amorphous ternary oxide containing indium and zinc in a mole ratio of 5 to 1, O atom (bonded to 4 In; 2.81 Å from the defect) at interstitial H (charge -1; as H on metal; nearest metals In at 1.8 Å, In at 2.3 Å, In at 2.5 Å, In at 3.1 Å and In at 3.1 Å) by LAK on r2SCAN geometries (remark: such values missed their lab check; a learned potential made the glass; usually not the lowest form at this charge; includes a lasting rearrangement of the glass; the sign means little, as η is near 1) → quadrupole coupling C_Q of ¹⁷O 2.24 MHz
amorphous ternary oxide containing indium and gallium in a mole ratio of 1 to 5, O atom (bonded to 1 In and 2 Ga at 1.80 to 2.18 Å) (the 3rd highest in coupling of 3 such), defect-free, quenched sample 4 by r2SCAN with semicore states (remark: such values missed their lab check; a learned potential made the glass) → quadrupole coupling C_Q of ¹⁷O 4.83 MHz
amorphous In-Ga-Zn oxide (In:Ga:Zn = 3:2:1), O atom (bonded to 3 Ga at 1.83 to 1.88 Å), defect-free, quenched sample 8 by LAK on r2SCAN geometries (remark: such values missed their lab check; a learned potential made the glass) → quadrupole coupling C_Q of ¹⁷O 5.26 MHz
amorphous indium gallium zinc oxide with an atomic ratio of In:Ga:Zn = 2:1:3, O atom (bonded to 1 Ga and 3 Zn; 3.59 Å from the defect) at an O vacancy (charge +2; the missing O was bonded to 3 In and 1 Zn; nearest metals In at 2.1 Å, In at 2.4 Å, In at 2.7 Å, Zn at 2.8 Å and Zn at 3.4 Å) by HSE06 on r2SCAN geometries (remark: such values missed their lab check; a learned potential made the glass; includes a lasting rearrangement of the glass) → quadrupole coupling C_Q of ¹⁷O -2.76 MHz